1. amorphous SnO₂-In₂O₃-WO₃ (24.2 mol% In₂O₃ and 7.5 mol% WO₃, balance SnO₂): r2SCAN+rVV10 (remark: a learned potential made the glass) average Born effective charge of In 3.42 e, average Born effective charge of O -2.09 e, average Born effective charge of Sn 4.05 e, average Born effective charge of W 5.44 e
2. amorphous B₁₁Co₂₂Fe₄₈Si₁₉: r2SCAN (remark: a learned potential made the glass; this method failed its lab check) phononic thermal conductivity k_ph at room temperature 0.85 W/m·K
3. amorphous Zn63Ga22Si15 oxide: r2SCAN+rVV10 (remark: a learned potential made the glass) Cahill-Pohl lower limit to the thermal conductivity at room temperature 0.98 W/m·K, Cahill-Pohl minimum thermal conductivity at high temperature 1.1 W/m·K, v_L 5.29 km s⁻¹, transverse elastic wave velocity 2.64 km s⁻¹
4. amorphous C78H22 at 1.914 g/cm³: r2SCAN+rVV10 (remark: a learned potential made the glass; this method failed its lab check; its conductivities tend to be low) k_AF (T = 100 K) 0.402 W/m·K, k_AF (T = 150 K) 0.677 W/m·K, k_AF (T = 200 K) 0.935 W/m·K, k_AF (T = 250 K) 1.16 W/m·K, k_AF (T = 400 K) 1.64 W/m·K, k_AF (T = 500 K) 1.83 W/m·K